At the ωB97M-V//r2SCAN+rVV10 level, the reaction Zr(C2H5)2* + 2 F* → Zr vacancy + ZrF2(C2H5)2(g) at a top Zr atom (originally bonded to 6 F; already out on the surface, 6.4 Å from its lattice site) on F-covered monoclinic ZrO2(-111), 18.0 F atoms/nm² (on a reconstructed surface, cell area 1.33 nm²) (remark: not checked against measurements; the surface has many rebuilt forms, and lower ones may exist; the surface is metastable, as it has a lower form) shows a desorption energy of the etch product of 2.61 eV.